| crystal | case | theory | average length of the stretching bonds [Å] |
|---|---|---|---|
| α-cristobalite SiO2(101) with 4.9 single silanols per nm² | band of the Si-O stretch of OH bonded to Si (mixed with the motion of the slab's own bonds; bend of OH bonded to Ge; 6 modes per cell) at the reacting site before the step Ge-O-H* + HfCl4 → Ge-O-HfCl3* + HCl (earlier: GeCl4 binds at O-H and loses Cl as HCl, then H2O replaces the grafted group's Cl with OH, releasing HCl (three times)), 1.6 nm² cell | rev-vdW-DF2 | 1.642 |